DFT results

We ran DFT (PBE) on C substituting for N (site 8 of 8) in monoclinic ordered Ge0.5Si2.5N4 (space group Pm, monoclinic) (1 in 16) and found that its a is 7.750 Å, its cell parameter along the b axis is 2.976 Å, its c-axis lattice parameter is 7.744 Å, its mean dopant–neighbour distance over the 3 closest atoms is 1.831 Å and its volume change per atom is 1.268 %. When orthorhombic ordered InAs0.25Sb0.75 (space group Amm2, orthorhombic) is calculated with WC, the average volume per atom is 34 A^3/atom.